First-principles data

trigonal ScAl2N3 (P3m1, no. 156) was studied in DFT-PBEsol, where its directional harmonic mean hole mass ⟨1/m_h*⟩⁻¹ equals 1.756 m0, its VRH shear modulus G equals 60.71 GPa, its Young's modulus (Voigt–Reuss–Hill average) equals 163.4 GPa, its C11 equals 307.9 GPa and its C12 equals 116.1 GPa.

Within DFT-PBE, monoclinic Cu3Al2InO6 (C2/m, no. 12) (remark: doubtful) is found to have a directional harmonic mean hole mass ⟨1/m_h*⟩⁻¹ of 1.480 m0.

Within DFT (LDA), tetragonal Al2BP3 (I-4m2, no. 119) (-0.5% uniaxial strain along [100]) is found to have a directional harmonic mean hole mass ⟨1/m_h*⟩⁻¹ of 0.332 m0.

Within WC, TiCoAs (F-43m) (on the lattice of TiCoSb) is found to have a directional harmonic mean hole mass ⟨1/m_h*⟩⁻¹ of 0.670 m0 and a maximum local spin moment of 0.000 μB.

zinc-blende BP (F-43m) (at 6 GPa) was studied in DFT-PBEsol, where its directional harmonic mean hole mass ⟨1/m_h*⟩⁻¹ equals 0.278 m0.

Within DFT (LDA), tetragonal B2PSb (P-4m2, no. 115) (at 6 GPa) is found to have a directional harmonic mean hole mass ⟨1/m_h*⟩⁻¹ of 0.244 m0.

Within DFT (LDA), tetragonal Li2CP2 (I4/mmm, no. 139) is found to have a directional harmonic mean hole mass ⟨1/m_h*⟩⁻¹ of 0.259 m0, a C11 of 35.71 GPa, a C12 of 15.04 GPa, a C13 of 21.49 GPa and a C33 of 27.79 GPa.

rutile SnO2 (P42/mnm, no. 136) (-0.8% biaxial strain in the (001) plane) was studied in PBE+rVV10L, where its directional harmonic mean hole mass ⟨1/m_h*⟩⁻¹ equals 1.393 m0.

tetragonal ordered In0.25Ga0.75P (P-4m2, no. 115) was studied in PBEsol+D3, where its directional harmonic mean hole mass ⟨1/m_h*⟩⁻¹ equals 0.194 m0.

2H-SnS2 was studied in r2SCAN+D3(BJ), where its directional harmonic mean hole mass ⟨1/m_h*⟩⁻¹ equals 0.837 m0.

Within DFT-PBE, trigonal LaYO3 (P3m1, no. 156) is found to have a directional harmonic mean hole mass ⟨1/m_h*⟩⁻¹ of 1.122 m0.

trigonal PbSb2O6 (P-31m, no. 162) was studied in DFT (LDA), where its directional harmonic mean hole mass ⟨1/m_h*⟩⁻¹ equals 0.674 m0.